| crystal | symmetry | system | method | remark | classical hole capture barrier at charge 0 from the configuration coordinate diagram [eV] | nonradiative hole capture barrier in the Marcus approximation, charge state 0 before capture [eV] |
|---|---|---|---|---|---|---|
| monoclinic HfO2 | P21/c | Ni on Hf's site, net spin 1 μB at charge +1 and 2 μB at charge 0 | r²SCAN | the same atoms are lower as another defect; the spin is unsure; a lower electronic state was found; the host also self-traps holes; such barriers missed their lab check, and real ones can be far lower | 0.03 | 0.03 |